DFT results

formula & case & method & remark & result \\
\hline
subsurface interstitial F under the Cu(110) surface & 1.8 F atoms/nm², most stable site 2.15 to 4.3 Å deep & rev-vdW-DF2 & a whole plane shifted sideways, so it may depend on the slab's size; metastable, as a structure with a displaced host atom lies lower & maximum host-atom displacement 1.15 angstrom; strain energy in the host matrix 2.20 eV \\
subsurface interstitial C under the N-terminated ε-TaN(10-11) surface & 1.2 C atoms/nm², most stable site up to 2.15 Å deep & rev-vdW-DF2 & a host atom moved far off its site; metastable, as a structure with a displaced host atom lies lower & maximum host-atom displacement 1.49 angstrom; strain energy in the host matrix 2.00 eV \\
atomic nitrogen occupying a subsurface interstice of silicon/titanium-terminated Ti₅Si₃(0001) & N: 2.1 at./nm², strongest-binding site ≤ 2.15 Å deep & rev-vdW-DF2 & - & maximum host-atom displacement 0.15 angstrom; strain energy in the host matrix 0.20 eV \\
subsurface interstitial N in stepped Ru(10-15) & N coverage 4.9 atoms/nm² (5 per cell), most weakly bound atom at its most stable site 2.15–4.3 Å below the surface, the rest staying adsorbed & rev-vdW-DF2 & - & largest shift in a host atom's position caused by all nitrogen atoms in the cell 0.42 angstrom; elastic energy stored in the cell's host lattice by all its nitrogen atoms 2.40 eV \\
TS geometry for migration of atomic oxygen into the ScSi(010) surface terminated by Sc & axes c < a < b, the most weakly bound atom of an adsorbed layer of 10.3 O atoms/nm² (6 per cell), with the others left on the surface, between its most stable site up to 2.15 Å deep and that 2.15 to 4.3 Å deep & rev-vdW-DF2 & the saddle leads to a state with a displaced host atom & largest shift in a host atom's position caused by all oxygen atoms in the cell 1.78 angstrom; elastic energy stored in the cell's host lattice by all its oxygen atoms 5.85 eV \\
atomic fluorine occupying a subsurface interstice of nickel/silicon-terminated NiSi(010) & b<a<c axes, F at 1.7 atoms per nm², lowest-energy site in the 0–2.15 Å depth range & rev-vdW-DF2 & metastable, as a structure with a displaced host atom lies lower & maximum host-atom displacement 1.17 angstrom; strain energy in the host matrix 1.72 eV \\
transition state for diffusion of P into the Si-terminated C49-TiSi2(021) surface & axes a < c < b, 1.2 P atoms/nm², between its most stable site up to 2.37 Å deep and that 2.37 to 4.73 Å deep & rev-vdW-DF2 & the real surface would probably be partly covered by its own adatoms; the saddle leads to a state with a displaced host atom & maximum host-atom displacement 0.57 angstrom; strain energy in the host matrix 3.03 eV \\
TS for inward diffusion of H into the stepped Ir(211) surface & the weakest-bound atom of a 15.1 H atoms/nm² adlayer (11 per cell), others kept on the surface, between its most stable site within 2.15 Å below the surface and that 2.15–4.3 Å deep & rev-vdW-DF2 & - & largest shift in a host atom's position caused by all hydrogen atoms in the cell 0.15 angstrom; elastic energy stored in the cell's host lattice by all its hydrogen atoms 0.67 eV \\
the transition state for diffusion of Cl into the Ti(0001) surface & 1.9 Cl atoms/nm², between its most stable site on the surface and that up to 2.15 Å deep & rev-vdW-DF2 & magnetic, but relaxed without spin & maximum host-atom displacement 0.91 angstrom; strain energy in the host matrix 1.88 eV \\
atomic S on the Al-terminated γ-TiAl(110) surface & indices of the four-atom cell, 1.5 S atoms/nm², most stable site & rev-vdW-DF2 & - & maximum host-atom displacement 0.23 angstrom; strain energy in the host matrix 0.23 eV \\
N/CoSi(100) (Co–Si-terminated surface) & weakest-bound N at 10.3 atoms/nm² (8/cell), most stable site, others still adsorbed & rev-vdW-DF2 & metastable, as a structure with another adatom moved lies over 1 eV lower & largest shift in a host atom's position caused by all nitrogen atoms in the cell 1.19 angstrom; elastic energy stored in the cell's host lattice by all its nitrogen atoms 6.77 eV \\
TS for inward diffusion of N into FM Ni(111) & the weakest-bound atom of a 4.2 N atoms/nm² adlayer (2 per cell), others kept on the surface, between its most stable site within 2.15 Å below the surface and that 2.15–4.3 Å deep & rev-vdW-DF2 & - & largest shift in a host atom's position caused by all nitrogen atoms in the cell 0.28 angstrom; elastic energy stored in the cell's host lattice by all its nitrogen atoms 1.30 eV \\
H adsorbed on Rh(100) & weakest-bound H at 10.4 atoms/nm² (6/cell), most stable site, others still adsorbed & rev-vdW-DF2 & - & largest shift in a host atom's position caused by all hydrogen atoms in the cell 0.04 angstrom; elastic energy stored in the cell's host lattice by all its hydrogen atoms 0.05 eV \\
subsurface interstitial Cl under the Si-terminated IrSi(011) surface & axes b < a < c, 1.3 Cl atoms/nm², most stable site 2.15 to 4.3 Å deep & rev-vdW-DF2 & a whole plane shifted sideways, so it may depend on the slab's size; metastable, as a structure with a displaced host atom lies lower & maximum host-atom displacement 0.76 angstrom; strain energy in the host matrix 3.60 eV \\
subsurface sulfur occupying an interstitial position in Si-terminated PtSi(011) & a, b, c labelled so that b < a < c, 1.3 S atoms per square nanometre, most stable site 2.37 to 4.73 Å beneath the surface & rev-vdW-DF2 & metastable, as a structure with a displaced host atom lies lower & maximum host-atom displacement 0.96 angstrom; strain energy in the host matrix 3.30 eV \\
the transition state for diffusion of N into the Si-terminated NbSi2(10-12) surface & the most weakly bound atom of an adsorbed layer of 4.9 N atoms/nm² (5 per cell), with the others left on the surface, between its most stable site on the surface and that up to 2.15 Å deep & rev-vdW-DF2 & - & largest shift in a host atom's position caused by all nitrogen atoms in the cell 1.55 angstrom; elastic energy stored in the cell's host lattice by all its nitrogen atoms 4.26 eV \\